{"compound": "Y6ScTe8", "space_group": "Fm-3m, #225", "method": "r2SCAN+rVV10", "N(EF) with SOC [per eV per atom]": 0.46}
{"compound": "ThMgZn4", "space_group": "P6/mmm", "method": "r²SCAN", "N(EF) with SOC [per eV per atom]": 0.40}
{"compound": "La6Bi2AsTe3", "space_group": "C2/m", "method": "r2SCAN+rVV10", "N(EF) with SOC [per eV per atom]": 0.43}
{"compound": "MoMn4Ir", "space_group": "F-43m, #216", "method": "r²SCAN", "N(EF) with SOC [per eV per atom]": 0.75}